Calculated properties

rev-vdW-DF2 with HSE06 band edges predicts that a Sr_Al center in InAlP₂ (#115) (with the pure elements as reservoirs) (remark: not converged with the cell's size; not checked against measurements) has a formation energy with Fermi level in mid gap of 0.99 eV and a most stable charge with Fermi level in mid gap of -1 e.
optB88-vdW//rev-vdW-DF2 gives the reaction Al(C2H5)2(EtCp)* → Al(C2H5)(EtCp)* + C2H5* on Al/Ir-terminated IrAl(110) (remark: the same calculation in rev-vdW-DF2 missed its lab check; an adsorbate's ring lies on the surface, and has nearly left its metal) an activation barrier from the adsorbed reactant of 0.58 eV.
r²SCAN on HSE06 geometries predicts that the F_O–F_O center in theta-Al₂O₃ (charge +1, spin 1/2, on the O site with 3 Al at a mean 1.83 Å and the O site with 3 Al at a mean 1.79 Å, about C1 symmetry, nucleus: O with 4 Al at 1.79 to 2.00 Å, 3.27 Å from the atom with the most spin) (remark: this charge is never the stable one) has a quadrupole coupling eQVzz/h of ¹⁷O of -0.97 MHz and a net spin on the atom (in its Voronoi cell) of 0.042 electrons.
HSE06 on r²SCAN+rVV10 geometries predicts that N in place of O at the 180° domain wall on (010) in polar orthorhombic (Pca21) ZrO2 (with the tetragonal pattern kept and the polar layers in register, charge -1, defect at (0.25, 0.75, 0.25) of the non-polar parent's cell, 3-fold O site, one defect per 54 Å² of wall) (remark: not checked against measurements; the wall slides freely from some places; uncorrected for its images' field, which can attract the wall) has a binding energy to the wall (positive if they attract) of 0.391 eV.
r²SCAN predicts that an O atom (bonded to 3 In and 1 Ga; 3.60 Å from the defect) at an O vacancy holding one H (charge +1; as H on metal; the missing O was bonded to 2 Ga and 1 Zn; nearest metals Ga at 1.8 Å, Zn at 1.9 Å, Ga at 2.8 Å, Ga at 3.2 Å and In at 3.5 Å) in amorphous In-Ga-Zn oxide (In:Ga:Zn = 10:1:1) (remark: not checked against measurements; a learned potential made the glass; without the cell's charged background, about 0.2 eV higher per unit of positive charge; with the core hole its sign may differ) has an initial-state O 1s binding-energy shift (relative to its element's mean in the defect-free film) of 0.13 eV and an initial-state O 1s binding-energy shift (relative to the same atom without the defect) of 0.00 eV.
PBEsol on HSE06 geometries predicts that the Au_Si–Feᵢ center in Si-I (charge +1, spin 1, about Cs symmetry, nucleus: Si with 3 Si at 2.34 to 2.35 Å, 1 Au at 2.48 Å and 1 Fe at 2.85 Å, 2.85 Å from the atom with the most spin) (remark: another electronic state than HSE06's; may be spin-contaminated; the isotropic part lacks core polarization) has an isotropic ²⁹Si hyperfine coupling a of 10.6 MHz and an axial ²⁹Si hyperfine coupling b (A∥ = a + 2b) of 6.92 MHz.
PBEsol ΔSCF on r²SCAN+rVV10 geometries gives a surface Co atom (bonded to 7 Si, and to Sn of the adsorbate; 0.5 Å below the adsorbate-free surface's top heavy atom) beside reacted SnCl4 (split into Cl2Sn (on Co and Si) and 2 × Cl (on Co and Si)) on adsorbate-free (111) surface of CoSi₂ with Si/Co/Si as its top three atomic layers (coverage 0.91 per nm²) (remark: its lab check passed, but had no case like this; its calibration, in a metal, may not carry over; other products may be lower) a core-level Co 2p3/2 binding energy (from the Fermi level, calibrated to one measured line) of 778.80 eV.
r²SCAN+rVV10 gives the removal of one surface atom as AlF3(g) on HF-modified AlN(0001) (8.0 HF adsorbed per nm², top Al initially 75% OH-capped and 25% H₂O-capped) (1.00 nm² cell) (remark: not checked against measurements; a rebuilt layer, which a real surface needn't reach; an upper bound; the polar slab has an unscreened field; the starting surface has a lower form) a removal energy (at the easiest site found, with any ligands taken from the surface) of 5.01 eV.
HSE06-D3(BJ)//r²SCAN+rVV10 with a ωB97M-V cluster correction predicts that the etch step (*O)SiF3 + HF(g) → *OH + SiF4(g) (HF breaking the last Si-O back bond; once the site has reacted with 2 HF) on α-quartz SiO₂(101̄0) with 7.6 × 10¹⁴ vicinal silanols cm⁻² (1.31 nm² cell) (remark: not checked against measurements) has an adsorption energy before reaction (negative if bound) of -0.57 eV, a reaction energy (from the separated reactants to the separated products) of -0.21 eV, a reaction energy (from the separated reactants to the adsorbed products, before desorption) of -0.53 eV and a desorption energy of the gaseous product of 0.32 eV.
r²SCAN-D4//ωB97X-D3(BJ) predicts that the gas-phase formation of Ga(CH₃O)₃ and C₂H₆ from Ga(C₂H₅)(CH₃O)₂ and CH₃OH by protonolysis has a reaction enthalpy at 298 K of -60.0 kJ/mol.
HSE06 gives the Ba_Hf–Cuᵢ center in m-HfO₂ (in its lowest form at each charge) (remark: not checked against measurements) a lowest principal value of the elastic dipole (positive if it expands the crystal) (charge -1, Fermi level at the valence band top) of 21.9 eV, a middle principal value of the elastic dipole (positive if it expands the crystal) (charge -1, Fermi level at the valence band top) of 31.9 eV and a highest principal value of the elastic dipole (positive if it expands the crystal) (charge -1, Fermi level at the valence band top) of 43.7 eV.
HSE06 gives interstitial H next to interstitial O in beta-Ga2O3 (C2/m) (net spin 1 μB at charge 0 and 0 μB at charge -1, in a metastable form at charge -1) (remark: one charge is never the lowest (negative U); such values missed their lab check) a relaxation energy (charge 0, from the geometry of charge -1) of 1.71 eV, a Huang Rhys factor (charge 0, from the geometry of charge -1) of 50, an effective phonon energy (charge 0, along the 0/-1 configuration coordinate) of 30 meV, a relaxation energy (charge -1, from the geometry of charge 0) of 2.14 eV, a Huang Rhys factor (charge -1, from the geometry of charge 0) of 54 and an effective phonon energy (charge -1, along the 0/-1 configuration coordinate) of 37 meV.
rev-vdW-DF2 with HSE06 band edges predicts that a Ptᵢ center in zinc-blende GaP (#216) (with the pure elements as reservoirs) (remark: a lower state may be missing; not checked against measurements) has a formation energy with Fermi level in mid gap of 2.11 eV and a most stable charge with Fermi level in mid gap of 0.00 e.
ωB97X-D3(BJ) gives WCl₅ + Al(C₂H₅)₃ → W(C₂H₅)Cl₄ + Al(C₂H₅)₂Cl (gas-phase ligand exchange) a reaction entropy at 298 K and 1 bar of 7.7 J/(mol K) and a zero-point contribution to the reaction enthalpy of 4.6 kJ/mol.
r²SCAN gives an O atom (bonded to 1 In, 1 Ga and 2 Zn; 2.73 Å from the defect) at an O vacancy with one H 3.9 Å away (charge -1; as H on metal; the missing O was bonded to 1 In, 2 Ga and 1 Zn; the metals nearest to the vacant site are Ga at 1.8 Å, In at 2.0 Å, In at 2.2 Å, Zn at 2.5 Å and In at 3.2 Å) in a-InGaZnO (In:Ga:Zn = 1:2:1) (remark: such values missed their lab check; a learned potential made the glass; the structure isn't a minimum in HSE06; metals trap two of the electrons, and in HSE06 such forms are almost never as stable as charge +1) a quadrupole coupling C_Q of ¹⁷O of -2.29 MHz and a field-gradient asymmetry η of 0.62.
DD-RSH-CAM predicts that Co on Y's site in rhombohedral YOF (R-3m) (remark: less sure for a partly filled d or f shell; the host's gap may be too wide; this method missed its lab check) has a transition level above valence band (0/-1) of 3.50 eV, a transition level below conduction band (0/-1) of 5.02 eV, a transition level above valence band (-1/-2) of 7.65 eV and a transition level below conduction band (-1/-2) of 0.88 eV.
HSE06 ΔSCF on r²SCAN geometries predicts that a Ga atom (neighbours O at 1.84, 1.85 and 1.93 Å; H at 1.57 Å; nearest metal In at 2.98 Å; 1.57 Å from the defect) at an O vacancy holding one H (charge +1; as H on metal; the missing O was bonded to 1 In and 2 Ga; nearest metals Ga at 1.7 Å, Ga at 2.1 Å, In at 2.5 Å, Ga at 3.0 Å and Zn at 3.6 Å) in amorphous In-Ga-Zn oxide (In:Ga:Zn = 3:2:1) (remark: not checked against measurements; a learned potential made the glass; without the cell's charged background, about 0.2 eV higher per unit of positive charge) has a core-level Ga 2p binding-energy shift (relative to its element's mean in the defect-free film) of -0.30 eV.
harmonic transition-state theory on r²SCAN+rVV10//rev-vdW-DF2 gives the reaction CH₃CH₂OH* → CH₂CH₂OH* + H* on Ru(0001) precovered with 1.3 DMPD per nm² (1.59 nm² cell, dmpd: 2,4-dimethylpentadienyl) (remark: the same calculation in rev-vdW-DF2 missed its lab check on clean surfaces' barriers) a log10 of the forward rate constant in s⁻¹ (200 °C) of 6.8, a log10 of the forward rate constant in s⁻¹ (300 °C) of 7.7, a log10 of the forward rate constant in s⁻¹ (400 °C) of 8.4 and a log10 of the backward rate constant in s⁻¹ (300 °C, per site at unit coverages) of 5.7.
HSE06 ΔSCF on r²SCAN+rVV10 geometries gives a C atom (in a molecule with no bond to the surface; bonded to 3 H and C) of intact adsorbed BuOH on β-Si3N4(0001) with 6.0 NH2 and 6.0 NH per nm² (coverage 0.67 per nm²) (remark: not checked against measurements) a core-level C 1s binding-energy shift (relative to C bonded to 3 H and C in gaseous BuOH) of -1.23 eV.
HISS gives Mo on In's site in zinc-blende InP (F-43m) (net spin 2 μB at charge +1 and 1 μB at charge 0) (remark: such barriers missed their lab check, and real ones can be far lower) a classical capture barrier from the configuration-coordinate curves (electron capture at charge +1) of 0.41 eV and a Marcus capture barrier (electron capture at charge +1) of 0.43 eV.
rev-vdW-DF2//r²SCAN+rVV10 gives the reaction Ni* + Cl* + CH3OH(g) → Ni(OCH3)* + HCl(g) at the added Ni atom (originally bonded to 4 Cl) on NiCl₂(101̄4) with one added NiCl₂ unit (1.44 nm² cell) (remark: not checked against measurements; its electronic state is in doubt) a reaction energy of the ligand's uptake of 0.21 eV.
PBEsol gives the band of the O-H stretch of weakly hydrogen-bonded OH bonded to three La (the lower in wavenumber of 2 such; one mode per cell) at the reacting site after the step O-HfCl3* + H2O → O-HfCl2(OH)* + HCl (earlier: HfCl4 binds at O-H and loses Cl as HCl) on hydroxylated hexagonal La2O3(0001), with 10.0 OH per nm² (1.2 nm² cell) (remark: such values missed their lab check in r2SCAN+rVV10; one of several forms of this termination; the product may have lower forms) a harmonic wavenumber of 3454 cm-1.
optB88-vdW//rev-vdW-DF2 predicts that IrH(PF3)3 adsorbed on Ir(111) precovered with 5.0 P per nm² (1.61 nm² cell) (remark: the same calculation in rev-vdW-DF2 missed its lab check on clean surfaces) has a formation energy (against Ir(s), HF(g), PH3(g) and H2(g)) of -7.21 eV and a change in adsorption energy from the clean surface (positive if weaker) of 1.50 eV.
r²SCAN+rVV10 predicts that Zr-site co-substituted BaZrO₃ perovskite (1 Sc + 1 Ta, 8-f.u. cell) (lowest arrangement found, stress-free, space group P4/mmm, pseudocubic axes a ≤ b ≤ c) (remark: not checked against measurements; its symmetry isn't settled) has a lattice constant a of 4.172 Å, a lattice constant b of 4.172 Å, a lattice constant c of 4.180 Å, a volume per formula unit of 72.75 Å³ and a mean bond angle at the anions that join octahedra of 180.0 degrees.
optB88-vdW//rev-vdW-DF2 gives Ta((CH3)3CN)(HN(CH3)2)(NH) adsorbed on N-terminated ε-TaN(10-11) (remark: the same calculation in rev-vdW-DF2 missed its lab check) a formation energy (against Ta(s), CH4(g), NH3(g) and H2(g)) of -0.42 eV.
LDA predicts that rutile TiO2 with 1 Sr for Ti and 2 Ta for Ti in 16 formula units (lowest arrangement found, stress-free, space group P1, the ideal rutile cell's axes a ≤ b) (remark: not checked against measurements; the rutile cell can't hold a distortion that may lower it; the cell is polar, so this may be a frozen ferroelectric's response; undoped rutile TiO2 comes out much too soft; includes local shifts around the defects) has an ionic polarization from formal charges of 8.3 μC/cm².
PBEsol on rescaled r²SCAN geometries predicts that a free-standing (100) slab, 0.75 nm thick, of OsAl (#221) (5 atomic layers, both faces Al-terminated) (remark: this method missed its lab check on elements' work functions) has a work function of 3.10 eV.
RPBE//rev-vdW-DF2 gives Al(C2H5)3 adsorbed on Al-terminated Al3Ta(110) precovered with 15.1 F per nm² (1.4 nm² cell) (remark: the same calculation in rev-vdW-DF2 missed its lab check on clean surfaces; the surface itself rearranges; an adsorbed state may be short-lived; it may split as it lands; the layer has a lower arrangement that the search missed; the search may have missed a lower arrangement of the layer; may include a further rebuilding of the surface; it binds differently on the clean surface) a change in adsorption energy from the clean surface (positive if weaker) of -0.01 eV.
a mean-field microkinetic model on r²SCAN+rVV10//rev-vdW-DF2 (worse than guessing on published processes) predicts that the thermal ALD recipe for Mo₅Si₃ on silicon-terminated Mo₅Si₃(110) with Mo(N(CH₃)₂)4 dosed before SiH₂I₂ (doses: 10 Pa for 2 s then 100 Pa for 10 s, with 5 s purges) (remark: this model missed its lab check; growth from the precursor alone may be false; the model has no sink for the precursor's carbon, so any that stays limits growth; some by-products' volatility is assumed; no growth of Mo5Si3, with solid SiC favoured; that may be false, as this functional puts deposition too far uphill; the precursor alone deposits more if its residues can form a compound; not yet steady) has a net Mo growth per cycle (300 °C) of 0.12 atoms/nm² and a net Si growth per cycle (300 °C) of 0.23 atoms/nm².
PBEsol on HSE06 geometries predicts that a Bi_Si center in sinoite (Si₂N₂O) (charge -2, spin 1/2, about C1 symmetry, nucleus: O with 1 Si at 1.60 Å and 1 Bi at 2.08 Å, 2.08 Å from the atom with the most spin) (remark: this charge is never the stable one) has an isotropic ¹⁷O hyperfine coupling a of 0.22 MHz, an axial ¹⁷O hyperfine coupling b (A∥ = a + 2b) of -5.61 MHz, a quadrupole coupling eQVzz/h of ¹⁷O of 3.74 MHz and a net spin on the atom (in its Voronoi cell) of 0.036 electrons.
LAK on r²SCAN geometries gives a Ga atom (bonded to 5 O; to 6 O without the defect; 3.38 Å from the defect) at an O vacancy holding one H (charge +1; as H on metal; the missing O was bonded to 3 Ga; nearest metals Ga at 1.7 Å, Ga at 1.8 Å, Ga at 2.6 Å, Ga at 3.3 Å and Ga at 3.4 Å) in amorphous Ga-Zn oxide (Ga:Zn = 5:1) (remark: such values missed their lab check; a learned potential made the glass; includes a lasting rearrangement of the glass) a quadrupole coupling C_Q of ⁷¹Ga of 24.3 MHz.
LAK ΔSCF on r²SCAN geometries gives an O atom (of a hydroxyl; neighbours Ga at 1.97 Å (which has 5 O), In at 2.13 Å (4 O), In at 2.60 Å (6 O); H at 0.988 Å; 0.99 Å from the defect) at interstitial H (charge +1; as a hydroxyl; nearest metals Ga at 2.5 Å, In at 2.6 Å, In at 2.9 Å, In at 3.0 Å and In at 3.1 Å) in a-In-Ga-O (cation ratio In:Ga = 3:1) (remark: a learned potential made the glass; without the cell's charged background, about 0.2 eV higher per unit of positive charge) a core-level O 1s binding-energy shift (relative to its element's mean in the defect-free film) of 2.12 eV.